Calculated properties

At the ωB97M-V//ωB97X-D3(BJ) level, gaseous Mo(iPrCp)⁻ (septet, anion of: (isopropylcyclopentadienyl)molybdenum) (remark: the singlet is spin-contaminated, so the true gap may differ much) shows an electronic energy of the singlet relative to the septet of 0.63 eV.